Calculated properties

According to r2SCAN, KNaZn2Sb2 (P-3m1) has a conduction-band effective mass of 0.09 m_0.
At the HSE06 level, RhSc2AlS6 (R-3) shows a conduction-band effective mass of 0.97 m_0.
According to PBEsol, CsNaZnS2 (I-4m2) has a conduction-band effective mass of 0.25 m_0.
According to r²SCAN+D3(BJ), RbKBi2F8 (C2/m) (remark: doubtful) has a conduction-band effective mass of 1.31 m_0.
At the HSE06 level, NaAlI4 (I-4) shows a conduction-band effective mass of 0.44 m_0.
At the r2SCAN level, ZrTi3N4O2 (Amm2) (remark: doubtful) shows a conduction-band effective mass of 0.35 m_0.
At the PBEsol level, ordered Zn0.75Cd0.25O (P-43m) (remark: doubtful: the gap is so narrow that the bands may be inverted) shows a conduction-band effective mass of 0.05 m_0.
According to r2SCAN, Cs4TlBr5 (I4) (remark: doubtful) has a conduction-band effective mass of 0.77 m_0.
According to mBEEF, In2AlPAs2 (P3m1) has a conduction-band effective mass of 0.08 m_0.
At the r2SCAN level, Cd2Zn2SeTe3 (R3m) shows a conduction-band effective mass of 0.11 m_0.
According to rev-vdW-DF2, Ge2Bi2S2Te3 (R3m) has a conduction-band effective mass of 0.21 m_0.
According to r²SCAN+SOC, BeZn3SeTe3 (Cm) has a conduction-band effective mass of 0.19 m_0.
According to r2SCAN, Mg5S3Te2 (Imm2) has a conduction-band effective mass of 0.25 m_0.
According to rSCAN, Ba2CaGeTe4 (P2/m) (remark: doubtful) has a conduction-band effective mass of 0.43 m_0.
According to GLLB-SC, BeZnSeTe (P3m1) has a conduction-band effective mass of 0.17 m_0.
At the r²SCAN+rVV10 level, Mg2HgSeTe2 (Cm) shows a conduction-band effective mass of 0.16 m_0.